First-principles data

At the RPBE ΔSCF on r²SCAN+rVV10 geometries level, a Cl atom (bonded to W, and to Ru of the surface) of intact adsorbed WOCl4 on (2×2)-O/Ru(0001) (0.25 ML, hcp hollow) (adsorbate coverage of 0.99 per nm²) (remark: not checked against measurements; at best metastable, as a reacted form is lower) shows a Cl 2p3/2 binding energy shift relative to Cl bonded to W in gas-phase WOCl<sub>4</sub> (work function of the adsorbate-free surface added) of -2.71 eV.

At the HISS level, the H-Al pair (H<sub>i</sub>–Al<sub>Si</sub>) in α-quartz silica (total spin moment of 1 μB in the +1 charge state and 0 μB in the 0 charge state) (remark: such values missed their lab check) shows a vertical transition energy for radiative electron capture, initial charge state +1 of 6.53 eV and a vertical valence-band-to-defect transition energy, initial charge +1 of 2.44 eV.